Simulation summary

At the GAM level, D022 VPd3 (under +4.5% shear between [100] and [001]) shows a density of states N(E) averaged over approximately EF ± 0.2 eV of 1.140 states/eV per atom, a Fermi velocity averaged over the Fermi surface of 2.464 10⁵ m/s, a spin polarization ratio near the Fermi energy of 44.69 % and a largest local spin magnetic moment μ_spin of 1.900 Bohr magnetons.
At the HISS level, Gd3ScO (space group Pm-3m) (+2.4% (001) biaxial strain) (remark: not the ground state) shows a density of states N(E) averaged over approximately EF ± 0.2 eV of 0.402 states/eV per atom, a spin polarization ratio near the Fermi energy of 37.26 %, a largest local spin magnetic moment μ_spin of 7.292 Bohr magnetons, an E_strained − E_unstrained of 8.541 meV/atom and a mean in-plane stress σ∥ (positive = tensile) of 2.241 GPa.
According to LDA, Co2AlGe2 (space group P-3m1) has a density of states N(E) averaged over approximately EF ± 0.2 eV of 0.351 states/eV per atom.
At the WC level, K2NbRuO6 (space group Fm-3m) shows a density of states N(E) averaged over approximately EF ± 0.2 eV of 0.527 states/eV per atom.